Simulation summary

cubic manganese indium cobalt silicide (Mn4InCo7Si4) in Fd-3m, far configuration by r²SCAN (remark: doubtful) => interaction energy of the pair (negative for attraction) 0.132 eV
L21 TiMn2Al, Vac_{Ti}^{×} defect, supercell of 32 atoms by N12 (remark: doubtful) => density of states within about 0.4 eV of the Fermi level 0.853 states/eV per atom, spin polarisation near the Fermi level -57.92 %, net spin moment of the cell 26.37 μB, largest spin moment on one atom 2.190 μB
trigonal Ga6P3AsSb2 in P3m1, Sn_{Sb} defect (site 2 of 2), 1 out of 6 by SG4 => substitution energy 0.41 eV
rhombohedral Cu3VSTe3 in R3m by LDA => hole mass (harmonic mean over directions) 0.383 m_e